{"compound": "C3 Hf2 Nb1", "space_group": "P-3m1, No. 164", "system": "uniaxial strain ∥ [0001]: -0.8%", "method": "r2SCAN+SOC", "average DOS within approximately ±0.2 eV of the Fermi level [states/eV per atom]": 0.248, "E_strain [meV/atom]": 1.108, "uniaxial stress (tension positive) [GPa]": -3.831}
{"compound": "Au3 P1 S4", "space_group": "P-43m, No. 215", "method": "BLYP", "average DOS within approximately ±0.2 eV of the Fermi level [states/eV per atom]": 0.162}
{"compound": "Ta5 W1", "space_group": "P-3m1, No. 164", "system": "at p = 4 GPa", "method": "rev-vdW-DF2", "average DOS within approximately ±0.2 eV of the Fermi level [states/eV per atom]": 1.121}
{"compound": "Hg1 Pb2 Se4 Sn1", "space_group": "P2/m, No. 10", "method": "DFT (r2SCAN)", "average DOS within approximately ±0.2 eV of the Fermi level [states/eV per atom]": 0.106}
{"compound": "TiTa3N4", "space_group": "P-6m2", "method": "HSEsol", "average DOS within approximately ±0.2 eV of the Fermi level [states/eV per atom]": 0.314}
{"compound": "HfZr2Ru3", "space_group": "P4/mmm", "system": "-3% uniaxial strain along [001]", "method": "hybrid DFT (HSE06)", "average DOS within approximately ±0.2 eV of the Fermi level [states/eV per atom]": 0.193, "E_strain [meV/atom]": 18.62, "uniaxial stress (tension positive) [GPa]": -11.76}
{"compound": "Nb5 Zn1", "space_group": "P-62m, No. 189", "method": "OFR2", "average DOS within approximately ±0.2 eV of the Fermi level [states/eV per atom]": 1.268}
{"compound": "ZnPtSn", "space_group": "F-43m", "system": "on the lattice of MgPtSn", "method": "MS-PBEl", "average DOS within approximately ±0.2 eV of the Fermi level [states/eV per atom]": 0.403, "⟨vF⟩ [10⁵ m/s]": 10.39}
{"compound": "diamond cubic Sn", "system": "under biaxial strain of -1.2% in the (001) plane", "method": "DFT (r2SCAN)", "average DOS within approximately ±0.2 eV of the Fermi level [states/eV per atom]": 0.028, "E_strain [meV/atom]": 2.252, "avg. in-plane stress (+ = tension) [GPa]": -0.860}
{"compound": "Ni1 Si2 Zr2", "space_group": "P4/mbm, No. 127", "method": "rSCAN", "average DOS within approximately ±0.2 eV of the Fermi level [states/eV per atom]": 0.429}
{"compound": "Sc2Ru4BCSi2", "space_group": "Amm2", "system": "on the lattice of Sc2Co4BCSi2", "method": "hybrid DFT (HSE06)", "average DOS within approximately ±0.2 eV of the Fermi level [states/eV per atom]": 0.372}
{"compound": "Cd1 Pd2 Y1", "space_group": "P6_3/mmc, No. 194", "system": "at p = 9 GPa", "method": "vdW-DF3-opt1", "average DOS within approximately ±0.2 eV of the Fermi level [states/eV per atom]": 0.469}
{"compound": "Au1 Pd2 Zn3", "space_group": "P4/mmm, No. 123", "system": "under biaxial strain of +1% in the (001) plane", "method": "vdW-DF3-opt1", "average DOS within approximately ±0.2 eV of the Fermi level [states/eV per atom]": 0.300, "E_strain [meV/atom]": 0.775, "avg. in-plane stress (+ = tension) [GPa]": 0.535}
{"compound": "2H-Au", "system": "uniaxial strain ∥ [11-20]: -1%", "method": "hybrid DFT (HSE06)", "average DOS within approximately ±0.2 eV of the Fermi level [states/eV per atom]": 0.263, "⟨vF⟩ [10⁵ m/s]": 14.31}
{"compound": "Ni2 Sn1 Ta2", "space_group": "Cmmm, No. 65", "method": "r2SCAN-L", "average DOS within approximately ±0.2 eV of the Fermi level [states/eV per atom]": 0.672}
{"compound": "Hf2ZrVN4", "space_group": "P-6m2", "system": "on the lattice of Hf2ZrTiN4", "method": "AM05", "average DOS within approximately ±0.2 eV of the Fermi level [states/eV per atom]": 0.589}
{"compound": "Al2 Cu1 Ga1 Ge2 Sc3", "space_group": "Amm2, No. 38", "method": "DFT (LDA)", "average DOS within approximately ±0.2 eV of the Fermi level [states/eV per atom]": 0.509}
{"compound": "CaNiCuSi2", "space_group": "I-4m2", "method": "DFT (r2SCAN)", "average DOS within approximately ±0.2 eV of the Fermi level [states/eV per atom]": 0.476, "intraband plasma frequency ωp (isotropic average) [eV]": 5.624, "intraband plasma energy for polarisation parallel to the basal plane [eV]": 5.440, "intraband plasma frequency ωp (E ∥ c) [eV]": 5.977, "product of resistivity and electron mean free path, averaged over directions [10⁻¹⁶ Ω m²]": 10.23, "basal-plane ρλ [10⁻¹⁶ Ω m²]": 10.32}
{"compound": "Hf1 Zn2 Zr3", "space_group": "P4mm, No. 99", "method": "DFT-PBEsol", "average DOS within approximately ±0.2 eV of the Fermi level [states/eV per atom]": 1.018, "arithmetic mean of the Voigt and Reuss shear moduli [GPa]": 36.71, "isotropic Young's modulus in the Voigt–Reuss–Hill (VRH) scheme [GPa]": 98.99, "elastic modulus C11 [GPa]": 147.9, "elastic modulus C12 [GPa]": 76.04, "elastic modulus C13 [GPa]": 102.3}
{"compound": "As1 Bi1 Ga2", "space_group": "R3m, No. 160", "method": "DFT-PBEsol", "average DOS within approximately ±0.2 eV of the Fermi level [states/eV per atom]": 0.119}
{"compound": "C1 Ge6 Si1", "space_group": "P3m1, No. 156", "system": "under biaxial strain of -0.75% in the (0001) plane", "method": "DFT (LDA)", "average DOS within approximately ±0.2 eV of the Fermi level [states/eV per atom]": 0.092}
{"compound": "Au2 Cd1 La1", "space_group": "Fm-3m, No. 225", "method": "v2-sregTM", "average DOS within approximately ±0.2 eV of the Fermi level [states/eV per atom]": 0.789, "⟨vF⟩ [10⁵ m/s]": 5.429}
{"compound": "Ag4 Y1 Zr1", "space_group": "Cmmm, No. 65", "method": "SCAN", "average DOS within approximately ±0.2 eV of the Fermi level [states/eV per atom]": 0.342}
{"compound": "Pt5Ag", "space_group": "Cmmm", "system": "on the lattice of Pt5Cu", "method": "DFT (r2SCAN)", "average DOS within approximately ±0.2 eV of the Fermi level [states/eV per atom]": 0.970}